## amorphous ternary oxide containing gallium and zinc in a mole ratio of 1 to 5, free of defects
HSE06 on r2SCAN geometries results
remark: such values missed their lab check; a learned potential made the glass
maximum mean magnitude of the ⁶⁷Zn nuclear quadrupole coupling constant C_Q over 7 quenched samples: 23.8 MHz
1σ sample-to-sample spread in the mean absolute ⁶⁷Zn quadrupolar coupling constant C_Q across 7 quenched samples: 0.7 MHz
average magnitude of the ⁷¹Ga quadrupole coupling constant C_Q, mean of 7 quenched samples: 15.9 MHz
mean size of the quadrupole coupling C_Q of ⁷¹Ga, lowest of 7 quenched samples: 14.2 MHz
mean size of the quadrupole coupling C_Q of ⁷¹Ga, highest of 7 quenched samples: 18.6 MHz
1σ inter-sample scatter of the mean ⁷¹Ga NQCC magnitude, C_Q, over 7 quenched models: 1.7 MHz

## a-InGaZnO (In:Ga:Zn = 3:2:1), 12 Zn atoms, quenched sample no. 8, free of defects
HSE06 on r2SCAN geometries results
remark: such values missed their lab check; a learned potential made the glass
overall mean magnitude of the ⁶⁷Zn NMR quadrupolar coupling C_Q: 20.8 MHz
mean absolute ⁶⁷Zn C_Q of the 8 ZnO4 sites: 22.6 MHz
mean absolute ⁶⁷Zn C_Q of the 4 ZnO5 sites: 17.2 MHz

## amorphous Ga-Zn oxide (Ga:Zn = 2:1), 24 Zn atoms, defect-free, quenched sample 3
r2SCAN meta-GGA results
remark: such values missed their lab check; a learned potential made the glass
overall mean magnitude of the ⁶⁷Zn NMR quadrupolar coupling C_Q: 23.3 MHz
mean absolute ⁶⁷Zn C_Q of the 16 ZnO4 sites: 23.9 MHz
mean absolute ⁶⁷Zn C_Q of the 5 ZnO5 sites: 19.3 MHz

## amorphous ternary oxide containing indium and zinc in a mole ratio of 1 to 2, 48 Zn atoms, quenched sample no. 3, free of defects
r2SCAN meta-GGA results
remark: such values missed their lab check; a learned potential made the glass
overall mean magnitude of the ⁶⁷Zn NMR quadrupolar coupling C_Q: 20.1 MHz
mean absolute ⁶⁷Zn C_Q of the 39 ZnO4 sites: 20.6 MHz
mean absolute ⁶⁷Zn C_Q of the 8 ZnO5 sites: 18.9 MHz

## a-InGaZnO (In:Ga:Zn = 1:3:6), free of defects
HSE06 on r2SCAN geometries results
remark: such values missed their lab check; a learned potential made the glass
maximum mean magnitude of the ⁶⁷Zn nuclear quadrupole coupling constant C_Q over 8 quenched samples: 25.1 MHz
1σ sample-to-sample spread in the mean absolute ⁶⁷Zn quadrupolar coupling constant C_Q across 8 quenched samples: 1.4 MHz
average magnitude of the ⁷¹Ga quadrupole coupling constant C_Q, mean of 8 quenched samples: 16.8 MHz
mean size of the quadrupole coupling C_Q of ⁷¹Ga, lowest of 8 quenched samples: 14.6 MHz
mean size of the quadrupole coupling C_Q of ⁷¹Ga, highest of 8 quenched samples: 19.8 MHz
1σ inter-sample scatter of the mean ⁷¹Ga NQCC magnitude, C_Q, over 8 quenched models: 2.1 MHz

## amorphous ternary oxide containing indium and zinc in a mole ratio of 2 to 1, free of defects
HSE06 on r2SCAN geometries results
remark: such values missed their lab check; a learned potential made the glass
maximum mean magnitude of the ⁶⁷Zn nuclear quadrupole coupling constant C_Q over 8 quenched samples: 23.4 MHz
1σ sample-to-sample spread in the mean absolute ⁶⁷Zn quadrupolar coupling constant C_Q across 8 quenched samples: 1.3 MHz